[transition-state theory on RPBE//r2SCAN+rVV10] α-cristobalite SiO2(101) surface with 4.9 single silanol groups/nm², reaction Ge-O-H* + SiCl4 → Ge-O-SiCl3* + HCl (next cycle's ligand exchange; following O-H* + GeCl4 → O-GeCl3* + HCl and then O-GeCl3* + H2O → O-GeCl2(OH)* + HCl and then O-GeCl2(OH)* + H2O → O-GeCl(OH)2* + HCl and then O-GeCl(OH)2* + H2O → O-Ge(OH)3* + HCl; the grafted Ge is bonded to one O of the surface), calculated in a cell of 1.63 square nanometers (remark: r2SCAN+rVV10 missed its lab check on barriers; a lower path may exist): log10 of the rate of crossing the barrier in s⁻¹ (from the gas at 1 Torr, per free site, 100 °C) = -16.6, log10 of the rate of crossing the barrier in s⁻¹ (from the gas at 1 Torr, per free site, 200 °C) = -12.9, log10 of the rate of crossing the barrier in s⁻¹ (from the gas at 1 Torr, per free site, 300 °C) = -10.4, log10 of the rate of crossing the barrier in s⁻¹ (from the gas at 1 Torr, per free site, 400 °C) = -8.6
[HISS] zincite (ZnO), Sn–H complex (Sn_Zn–H_i), N↑ − N↓ equivalent to 1 μB at q = +2 and 0 μB at q = +1 (remark: one charge is never the lowest (negative U); the pair isn't bound at some charges; from an extrapolated curve; such barriers missed their lab check, and real ones can be far lower): classical capture barrier from the configuration-coordinate curves (electron capture at charge +2) = 0.31 eV
[RPBE ΔSCF on r2SCAN+rVV10 geometries] clean (010) face of orthorhombic NiSi (Pnma, shortest axis b), Ru atom (bonded to H and 6 C, and to 2 Si and Ni of the surface) of intact adsorbed Ru(EtCp)2, areal coverage of 0.44 per square nanometer (remark: its lab check passed, but had no case like this; the thin slab distorts; the surface is metastable, as it has a lower form; partly dissociated, with a bond stretched by over 18%; its calibration, in a metal, may not carry over; less sure for a transition metal in a compound): core-level Ru 3d5/2 binding energy (from the Fermi level, calibrated to one measured line) = 280.01 eV
[RPBE on r2SCAN+rVV10 geometries] shorted MIM capacitor with Ru(0001) electrodes and a tetragonal (P42/nmc) Hf0.5Zr0.5O2(100) dielectric, 8 cation planes thick, ordered alloy, clamped to the polar phase's lattice, pseudocubic indices, fourfold axis in the plane along the polar phase's long axis, hcp Ru strained to fit the film, abrupt single-domain model (remark: the same calculation in HSE06 missed its lab check; the electrode is strained by up to 5.9%): electron barrier (mean of both interfaces) = 1.66 eV, hole barrier (mean of both interfaces) = 2.70 eV
[r2SCAN+rVV10] initially bare rutile-phase SnO2(110) with O replaced by Br (2 Br per O) at an areal density of 2.3 O nm⁻², simulation cell with a 1.29 nm² cross-section parallel to the surface (remark: from a provisional projection; sensitive to the slab's thickness): mean ICOHP of the intact back bonds to O before the modification (surface Sn bonded to 1 Br of the added atoms) = -4.54 eV, mean ICOHP of the intact back bonds to O after the modification (surface Sn bonded to 1 Br of the added atoms) = -4.59 eV
[r2SCAN+rVV10] a free-standing (111) film of 5 cation layers cut from polar orthorhombic (Pca21) HfO2, polar axis c, with 1 × (O²⁻ added on the positive face and O²⁻ taken off on the negative face) per 45 Å² cell (remark: not checked against measurements; the k-mesh can miss a band edge): electron affinity (from the bulk band edge, polarization's positive face) = 1.42 eV
[HSE06] rhombohedral LaAlO3 (R-3c), Li atom occupying an Al lattice site (Li_Al): distance from the Li atom to its nearest neighbour, O (charge +2) = 1.80 Å, displacement of the Li atom from the lattice site (charge +2) = 0.29 Å, distance from the Li atom to its nearest neighbour, O (charge 0) = 1.84 Å, displacement of the Li atom from the lattice site (charge 0) = 0.24 Å, distance from the Li atom to its nearest neighbour, O (charge -2) = 2.01 Å, displacement of the Li atom from the lattice site (charge -2) = 0.00 Å
[r²SCAN] Ge3N4 (P63/m), β-Si3N4-type structure, in shear on (0001) along [-12-10], other stresses relaxed: true shear stress (at 21% shear strain) = 13.8 GPa, true shear stress (at 24.5% shear strain) = 15.8 GPa, true shear stress (at 24.9% shear strain) = 15.8 GPa
[ωB97M-V//ωB97X-D3(BJ)] gas-phase reaction SnCl2 + CH3C(O)OH → Sn(CH3C(O)O)Cl + HCl (remark: this method missed its lab check on activation energies): activation enthalpy at 298 K (from separated reactants, singlet path) = -2.9 kJ/mol
[LC-ωPBE-D3(BJ)/SMD//B3LYP-D4] F⁻-assisted hydrolysis of the Si–O bond in Si(OSiH3)2F-OSiH3 (SiO2 cluster model) in aqueous solution, 3 additional explicit water molecules, 1 M etchant, associative mechanism (remark: this method missed its lab check): Gibbs energy of the fourth intermediate relative to the separated reactants (adduct, 25 °C) = 43.1 kJ/mol, Gibbs energy of the fourth transition state relative to the separated reactants (Si-O breaks, 25 °C) = 50.6 kJ/mol
[r2SCAN+rVV10] one H2 molecule on free-standing graphene with a 16-atom hole (four rings, fused as in pyrene) whose 10 rim atoms are replaced by O, activated complex for permeation (remark: within the noise): harmonic wavenumber of the guest with the sheet held still (2nd highest mode) = 94 cm-1, harmonic wavenumber of the guest with the sheet held still (3rd highest mode) = 55 cm-1
[r2SCAN on r2SCAN+rVV10 geometries] pristine p(2×2)-reconstructed Ge(100) with buckled dimers, Cl atom (in Cl3Si; bonded to Si; one of 3 alike) of the adsorbed product of the step SiCl3* → SiCl2* + Cl* (earlier: Si2Cl6 dissociates at its bond to SiCl3; SiCl3 = trichlorosilyl), areal coverage of 0.78 per square nanometer (remark: the product may have lower forms): Bader charge of Cl (ground state) = -0.75 e, Bader charge of Cl (with the core hole, counting its charge) = -0.02 e, adsorbate's gain of Bader electrons with the core hole (which overstates the charge transfer) = 0.32, range of the initial-state Cl 2p3/2 shifts over the like atoms (highest less lowest) = 0.15 eV
[r2SCAN on r2SCAN+rVV10 geometries] InP(110) (clean surface), S atom (in F3S, which has no bond to the surface; bonded to 3 F) of reacted SF6 (split into F3S (with no bond to the surface), 2 × F (on In) and F (on P)), areal coverage of 0.68 per square nanometer (remark: other products may be lower; less sure, as electrons probably drifted into a level that the hole pulls down; a charge-transfer final state, so the main line may lie higher): Bader charge of S (with the core hole, counting its charge) = 2.08 e, adsorbate's gain of Bader electrons with the core hole (which overstates the charge transfer) = 0.61
[HSE06 ΔSCF on r2SCAN geometries] amorphous Ga-Zn oxide (Ga:Zn = 5:1), O atom (neighbours Ga at 1.83 Å (which has 4 O), Ga at 1.94 Å (5 O), Ga at 1.96 Å (4 O); 2.61 Å from the defect) at an O vacancy holding two H (charge 0; as two H on metals; the missing O was bonded to 3 Ga; nearest metals Ga at 1.8 Å, Ga at 2.1 Å, Ga at 2.2 Å, Ga at 3.1 Å and Zn at 3.4 Å) (remark: not checked against measurements; a learned potential made the glass): core-level O 1s binding-energy shift (relative to its element's mean in the defect-free film) = 0.47 eV
[PBEsol on r2SCAN geometries] WC (tungsten carbide) (P-6m2), Cr solute, element-rich limits at μi = μi(pure element) or where a vacancy formation energy reaches zero, other compounds neglected (remark: the same calculation in r2SCAN missed its lab check): equilibrium activation energy of diffusion by W vacancies, from its most stable site (W-rich) = 10.62 eV, equilibrium activation energy of diffusion by W vacancies, from its most stable site (C-rich) = 10.13 eV
[RPBE + Boltzmann transport] intermetallic Pd3Be (Cmcm) (remark: the same calculation in r2SCAN missed its lab check): phonon-limited resistivity at 295 K (along a) = 4.24 μΩ cm, phonon-limited resistivity at 295 K (along b) = 6.34 μΩ cm, phonon-limited resistivity at 295 K (along c) = 8.84 μΩ cm, phonon-limited resistivity at 295 K (averaged over directions) = 5.92 μΩ cm
[r2SCAN ΔSCF on r2SCAN+rVV10 geometries] β-Ga2O3 (010) surface without adsorbates, surface Ga atom (bonded to 3 O, and to F of the adsorbate; 0.2 Å below the adsorbate-free surface's top heavy atom; one of 2 alike) beside reacted MoF6 (split into F4Mo (on Ga and O) and 2 × F (on Ga)), areal coverage of 0.73 per square nanometer (remark: its lab check passed, but had no case like this; the surface is metastable, as it has a lower form; other products may be lower): core-level Ga 2p3/2 binding-energy shift (relative to the substrate's own line) = 0.25 eV, initial-state part of the Ga 2p3/2 shift (relative to the substrate's own line) = 0.11 eV, final-state (screening) part of the Ga 2p3/2 shift (relative to the substrate's own line) = 0.14 eV
[HSE06 ΔSCF on r2SCAN+rVV10 geometries] hydroxylated α-Al2O3(0001) (15.3 bridging OH/nm²), C atom (in a molecule with no bond to the surface; bonded to 3 C) of intact adsorbed benzaldehyde, areal coverage of 0.73 per square nanometer (remark: its lab check passed, but had no case like this; less sure, as electrons probably drifted into a level that the hole pulls down): core-level C 1s binding energy (from the vacuum level of the adsorbate-free surface, calibrated to one measured line) = 289.82 eV
[a mean-field microkinetic model on RPBE//rev-vdW-DF2 (worse than guessing on published processes)] Co(iPr-amd)2/SiH4 thermal ALD of CoSi on Co/Si-terminated CoSi(100), doses: 10 Pa for 2 s then 100 Pa for 10 s, with 5 s purges, iPr-amd: N,N'-diisopropylacetamidinate (remark: this model missed its lab check; growth from the precursor alone may be false; the precursor already loosens a ligand as it lands; the model has no sink for the precursor's carbon, so any that stays limits growth; the precursor may be bound too weakly, as this method favours another spin; no growth of CoSi; that may be false, as this functional puts deposition too far uphill): net Co growth per cycle (100 °C) = 0.00 atoms/nm², net Si growth per cycle (100 °C) = 0.00 atoms/nm², net Co growth per cycle (200 °C) = 0.00 atoms/nm², net Si growth per cycle (200 °C) = 0.00 atoms/nm², net Co growth per cycle (300 °C) = 0.00 atoms/nm², net Si growth per cycle (300 °C) = 0.00 atoms/nm²
[ωB97M-V//ωB97X-D3(BJ)] reactant complex (RC) of the protolysis InCl2F(g) + HCl(g) → InCl3(g) + HF(g), in the singlet electronic state (remark: not checked against measurements): enthalpy at 298 K relative to the separated reactants = -43.9 kJ/mol
[PBEsol ΔSCF on r2SCAN geometries] periclase (MgO), Li–H complex (Li_Mg–H_i), charge 0, atom: Mg with 1 H at 1.99 Å and 6 O at 1.99 to 2.24 Å, 2.0 Å from the defect (remark: such values missed their lab check, which had only other elements; the frozen core may make Mg's shifts 10 to 20% too large): core-level Mg 2p binding-energy shift (relative to the perfect crystal) = 0.23 eV
[DD-PBE0 on r2SCAN geometries] single interstitial Ga atom in a-HfO2, for q = 0, averaged over cells with only the lowest-energy site of each counted (remark: not checked against measurements; a learned potential made the glass; charge or spin leaves the guest in some cells; the glass settled further in some cells): solution energy (against a free Ga atom) = -0.29 eV
[r2SCAN+rVV10//rev-vdW-DF2] the reaction CH3F* → CH3* + F* on Si/Ti-terminated Ti5Si3(0001) (remark: the same calculation in rev-vdW-DF2 missed its lab check; run without spin, with rev-vdW-DF2's change with spin added; the program warned about an electronic state): activation barrier from the adsorbed reactant = 0.54 eV, energy of the transition state relative to the gas-phase reactant = -0.15 eV
[harmonic transition-state theory on optB88-vdW//rev-vdW-DF2] rearrangement of Hf(NH2)F4* into Hf(HF)(NH)F3* on the Hf/N termination of HfN(100) (remark: the same calculation in rev-vdW-DF2 missed its lab check on barriers): log10 of the forward rate constant in s⁻¹ (200 °C) = -12.6, log10 of the forward rate constant in s⁻¹ (300 °C) = -8.0, log10 of the forward rate constant in s⁻¹ (400 °C) = -4.8, log10 of the backward rate constant in s⁻¹ (300 °C) = 11.4